first intermediate in the aqueous cleavage of the Hf-O bond of Hf(OSiH3)2(OH)-OSiH3 (a cluster model of a silicate of Hf) by H3PO4, 3 further explicit waters, etchant at 1 mol/L, a path on which the metal first binds the new group; at this point: with the bond whole and a new group other than water on the metal / ωB97M-V/SMD//B3LYP-D4 / Wiberg bond index of the Hf–O bond to the leaving group: 0.66 / intrinsic atomic orbital (IAO) charge on the Hf center: 1.72 e / partial charge on the leaving oxygen from intrinsic atomic orbital analysis: -0.94 e